rVV10 gives monoclinic Mo4TaS10 in Cm a density of states within about 0.4 eV of the Fermi level of 0.254 states/eV per atom. LDA gives substitutional Ir on the Sn site (Ir_Sn) in hexagonal SnTi3 (site fraction 1/6) a density of states within about 0.4 eV of the Fermi level of 1.290 states/eV per atom.